{"formula": "Mg2VF6 (magnesium vanadium fluoride)", "sg": "P42/mnm, #136", "xc": "r²SCAN+U and HSE06", "ε_s": 4.8}
{"formula": "Sr3In4Pb", "sg": "Cmcm", "xc": "HSE06+SOC", "a-axis electrical conductivity per relaxation time σ/τ of the undoped material at 300 K [×10¹⁸ per Ω m s]": 110, "a-axis electrical conductivity per relaxation time σ/τ of the undoped material at 600 K [×10¹⁸ per Ω m s]": 110, "a-axis electrical conductivity per relaxation time σ/τ of the undoped material at 900 K [×10¹⁸ per Ω m s]": 110, "relaxation-time-normalized electrical conductivity of the undoped crystal parallel to the b axis at 300 K [×10¹⁸ per Ω m s]": 56, "relaxation-time-normalized electrical conductivity of the undoped crystal parallel to the b axis at 600 K [×10¹⁸ per Ω m s]": 57, "relaxation-time-normalized electrical conductivity of the undoped crystal parallel to the b axis at 900 K [×10¹⁸ per Ω m s]": 59}
{"formula": "Nb3Te4 (niobium telluride)", "sg": "P63/m, #176", "case": "at a temperature of 600 K", "xc": "r²SCAN+rVV10", "median phonon group velocity (heat-carrying modes, minimum-κ direction) [km s⁻¹]": 1.6, "median τ_ph (heat carriers, lowest-κ direction) [ps]": 11}
{"formula": "Sn4TeS3", "sg": "Pm, #6", "xc": "DFT (r2SCAN)", "index of refraction (polarization at polar angle 12° from z, azimuth 0° from x)": 3.775, "index of refraction (polarization at polar angle 78° from z, azimuth 180° from x)": 3.856, "refractive index n_b (E ∥ b)": 4.073}
{"formula": "Ca3Cr2Ti3O12", "sg": "Ia-3d", "case": "at 300 K", "xc": "r²SCAN+U", "lattice thermal conductivity [W/mK]": 5.1, "phonon thermal conductivity of the isotopically pure crystal [W/mK]": 5.4, "lattice thermal conductivity at a crystallite size of 100 nm [W/mK]": 3.6, "lattice thermal diffusivity [mm²/s]": 2.0, "isochoric heat capacity Cv [MJ/(m³ K)]": 2.57, "C_v-weighted anharmonic phonon linewidth as % of frequency": 1.6}
{"formula": "ZrGeTe4", "sg": "Cmc21", "xc": "r²SCAN+rVV10 and r²SCAN", "averaged LO-phonon energy E_LO [meV]": 16}
{"formula": "YScO2(O2)", "sg": "Cm, #8", "xc": "DFT (r2SCAN)", "rms vibrational amplitude of Y in the a direction at 298 K [angstrom]": 0.061, "√⟨u_b²⟩ of Y at 298 K [angstrom]": 0.058, "298 K rms displacement ⟨u_c²⟩^(1/2) of yttrium atoms [angstrom]": 0.062, "rms vibrational amplitude of Sc in the a direction at 298 K [angstrom]": 0.067, "√⟨u_b²⟩ of Sc at 298 K [angstrom]": 0.068, "298 K rms displacement ⟨u_c²⟩^(1/2) of scandium atoms [angstrom]": 0.060}
{"formula": "EuRu2As2 (europium ruthenium arsenide)", "sg": "I4/mmm, #139", "xc": "DFT (r2SCAN)", "mean atomic volume [A^3/atom]": 18.8}
{"formula": "BaSe3", "sg": "P-421m", "case": "at 300 K", "xc": "r²SCAN+rVV10", "median mean free path of heat-carrying phonons [nm]": 15, "median group speed of heat-conducting phonon modes [km s⁻¹]": 1.8, "median phonon scattering time for heat-carrying modes [ps]": 7.3}
{"formula": "SnI2O6F2", "sg": "P21, #4", "xc": "r²SCAN+rVV10 and r²SCAN", "remark": "signs depend on the cell's orientation", "e14 coefficient [C/m²]": 0.01, "e16 coefficient [C/m²]": -0.10, "e21 coefficient [C/m²]": 0.06, "e22 coefficient [C/m²]": 0.12, "e23 coefficient [C/m²]": -0.04, "e25 coefficient [C/m²]": -0.01}
{"formula": "Zn2TeS", "sg": "Cm, #8", "xc": "DFT (r2SCAN)", "powder SHG coefficient [pm/V]": 21.4, "maximum SHG coefficient d for parallel pump and harmonic polarizations [pm/V]": 33.3, "nonlinear optical Miller delta δ_M [pm/V]": 0.112}
{"formula": "SrCaTi2N4", "sg": "P4mm", "xc": "DFT (r2SCAN)", "ε_s": 29.2}